Computed values

[GGA-PBEsol] anatase TiO2 co-doped with 1 Zn and 2 Ta on Ti sites per 16 formula units, minimum-energy configuration among those examined, no residual stress, sp. gr. P-4m2, anatase parent-cell axes (a ≤ b) (remark: the same calculation in r2SCAN+rVV10 missed its lab check): wavenumber of the soft transverse optical phonon polarised along a = 93 cm-1, soft-mode frequency along the b axis = 93 cm-1, polar soft-mode frequency ωSM along c = 315 cm-1, proportion of the ionic dielectric response along a arising from the soft phonon = 0.12, Δε_soft/ε_ion along b = 0.12, Δε_soft/ε_ion along c = 0.37
[HSE] diamond (carbon), Mg(C)-N(C) pair, charge +1, spin 1, about C3v symmetry, nucleus: C with 4 C at 1.48 to 1.55 Å, 1.48 Å from the atom with the most spin, mean of 3 alike: smallest-magnitude principal value of the ¹³C hyperfine tensor = -5.85 MHz, middle principal component of the carbon-13 HFC tensor (ordered by magnitude) = -8.62 MHz, largest-magnitude principal component of the carbon-13 HFC tensor = -9.10 MHz, core-polarization contribution to the ¹³C isotropic hyperfine coupling constant = 0.22 MHz
[r2SCAN on HSE06 geometries] gallium mononitride, Fe(Ga)-Li(Ga) pair, charge -2, spin 5/2, about Cs symmetry, nucleus: N with 1 Fe at 1.88 Å, 2 Ga at 1.88 Å and 1 Li at 2.08 Å, 1.88 Å from the atom with the most spin (remark: in a test radical the isotropic part was over 25% off the all-electron value): a_iso(¹⁴N) = 7.04 MHz, dipolar hyperfine coupling T of ¹⁴N (A∥ = A_iso + 2T) = 0.91 MHz
[r2SCAN on an unrelaxed geometry taken from a crystal] gaseous Mn(C9H9S)(CO)3, from the crystal with space group P21/m, 2 formula units per primitive cell: energy of the S = 1 state relative to the S = 0 state = 162 kJ/mol, energy of the S = 2 state relative to the S = 0 state = 438 kJ/mol
[r²SCAN] gallium(III) antimonide (space group F-43m, #216), compressed along the [110] axis, cell otherwise free to relax: relative volume change at 12% compressive strain = -6.9 %, relative volume change at 14% compressive strain = -7.8 %, relative volume change at 14.6% compressive strain = -8.0 %, relative volume change at 16% compressive strain = -7.9 %
[r2SCAN with half a core hole] amorphous In-Zn oxide (In:Zn = 5:1), O atom (neighbours In at 2.08 Å (which has 6 O), In at 2.22 Å (6 O), Zn at 2.25 Å (5 O), In at 2.27 Å (6 O)), defect-free, quenched sample 2, 1 eV broadening, energy scale calibrated to ZnO's measured peak (remark: such values missed their lab check; a learned potential made the glass): oxygen K-edge photoabsorption onset (defined by σ reaching 0.25 Mb) = 530.83 eV, O K-edge XAS centroid (528–548 eV) = 538.37 eV, location of the 1st of 5 maxima in the O K-edge absorption cross-section = 533.0 eV, energy of the 2nd of 5 maxima in the oxygen K-edge X-ray absorption spectrum = 535.3 eV, O K-edge XANES peak position (peak 3 of 5) = 537.9 eV, O K-edge XAS peak position (4th of 5 peaks) = 540.3 eV
[r2SCAN on r2SCAN+rVV10 geometries] bare wurtzite ZnO(10-10), surface Zn atom (bonded to 3 O, and to Cl of the adsorbate; 0.1 Å above the adsorbate-free surface's top heavy atom; one of 3 alike) beside reacted MoO2Cl2 (split into ClMoO2 (on O and Zn) and Cl (on Zn)), coverage 0.75 per nm² (remark: other products may be lower): Bader charge on Zn in the ground state = 1.26 e, Bader charge on Zn in the core-hole state, including the charge of the hole = 1.82 e, CLS_max − CLS_min for Zn 2p3/2 over like atoms (initial state) = 0.07 eV
[r²SCAN] carborundum (space group F-43m, #216), nitrogen interstitial at the Si-core Lomer edge dislocation, Burgers vector 1/2⟨110⟩, line along ⟨110⟩, glide plane (001), core structure: 5/7 ring, one defect per 12.3 Å of line (remark: not checked against measurements; the crystal between the cell's cores is strongly sheared): core-site defect level (+3/0) above bulk Ev = 0.69 eV, core-site defect level (0/-1) above bulk Ev = 1.38 eV, Fermi level above the bulk VBM at which the defect in the bulk changes between charge states +3 and +1 = 0.54 eV, Fermi level above the bulk VBM at which the defect in the bulk changes between charge states +1 and 0 = 0.74 eV
[r2SCAN on HSE06 geometries] diamond-cubic Ge (space group Fd-3m), C on Ge's site next to a vacancy of Ge, at the measured lattice, charge -1, spin 1/2, about Cs symmetry, nucleus: Ge with 4 Ge at 2.45 to 2.46 Å, 5.81 Å from the atom with the most spin (remark: sensitive to the k-mesh): spin density integrated over the atom's Voronoi cell = 0.012 electrons
[rev-vdW-DF2] Ru(10-11) with one top-layer Ru atom replaced by Ir (remark: this method missed its lab check on pure metals): substitution energy of Ir for Ru relative to bulk Ir and bulk Ru = -0.39 eV, E_seg (vs. equivalent site 4.4 Å deep, negative when this site is preferred) = -0.16 eV
[r²SCAN] amorphous In-Zn oxide (In:Zn = 1:3), Zn atom (bonded to 4 O at 1.89 to 2.07 Å), defect-free, quenched sample 5 (remark: such values missed their lab check; a learned potential made the glass; the sign means little, as η is near 1): ⁶⁷Zn NQCC (C_Q) = 19.4 MHz, η (EFG) = 0.90
[HSE06 on r2SCAN geometries] amorphous ternary oxide containing indium and gallium in a mole ratio of 2 to 1, Ga atom (neighbours O at 1.82, 1.86 and 1.90 Å; H at 1.53 Å; nearest metal In at 3.00 Å; 1.53 Å from the defect) at an O vacancy holding one H (charge -1; as H on metal; the missing O was bonded to 2 In and 2 Ga; nearest metals In at 1.6 Å, In at 2.0 Å, Ga at 2.2 Å, Ga at 3.0 Å and Ga at 3.3 Å) (remark: such values missed their lab check; a learned potential made the glass; it may ionize in a larger cell; metals trap two of the electrons, and in HSE06 such forms are almost never as stable as charge +1; includes a lasting rearrangement of the glass): ⁷¹Ga quadrupole coupling constant (C_Q) = 25.3 MHz, η (EFG) = 0.62
[PBEsol on r2SCAN geometries] metal-insulator-metal stack (amorphous HfO2, Ti3AlC(001) electrodes), Al on Hf's site (2.9 Å into the amorphous HfO2 from the electrode's outer plane; nearest its centre are Al at 0.0 Å, O at 1.7 Å and O at 1.8 Å) in a stack (remark: atoms' shifts narrowly missed their lab check; one small model of the interface; includes a wider rearrangement of the stack; the stack's own moments are left out): initial-state Hf 4f BE shift due to the defect for the atom with the lower of 2 distinct values 3.5 Å from its center = 0.20 eV, defect-induced initial-state Hf 4f binding-energy shift for one atom 3.5 Å from the defect center (higher-valued of 2 site types at that distance) = 0.41 eV, defect-induced O 1s BE shift in the initial-state approximation (one atom, 3.5 Å from the defect center) = 0.13 eV
[optB88-vdW//rev-vdW-DF2] Sc(Me-amd)3 adsorbed on Sc/Si-terminated ScSi(010) (axes c < a < b), Me-amd: N,N'-dimethylacetamidinate (remark: the same calculation in rev-vdW-DF2 missed its lab check on binding energies): harmonic ΔG_ads at 200 °C, 10 Pa = -2.40 eV, harmonic ΔG_ads at 300 °C, 10 Pa = -2.01 eV, harmonic ΔG_ads at 400 °C, 10 Pa = -1.63 eV
[r2SCAN+rVV10//rev-vdW-DF2] cleavage of AlI3* into AlI2* + I* on an Al3Ti(110) slab terminated by Al and pre-covered by 3.6 CH3CH(CH3)O per nm², supercell area of 1.4 nm² (remark: the same calculation in rev-vdW-DF2 missed its lab check on clean surfaces' barriers; the saddle has no imaginary mode on a rigid slab; the layer rearranges into a higher form than its reference, and a lower one may exist; any barrier to entering the layer is left out; the top lies below the separated reactants or products): ETS relative to the gas-phase reactant = -1.23 eV
[HSE06 on r2SCAN geometries] non-crystalline In–Ga–Zn oxide with [In]:[Ga]:[Zn] = 10:1:1, O atom (bonded to 4 In; 3.81 Å from the defect) at interstitial H (charge -1; as H on metal; nearest metals In at 1.8 Å, In at 2.8 Å, Zn at 2.9 Å, Ga at 3.2 Å and In at 3.2 Å) (remark: such values missed their lab check; a learned potential made the glass; usually not the lowest form at this charge; includes a lasting rearrangement of the glass): oxygen-17 quadrupolar coupling C_Q = 1.95 MHz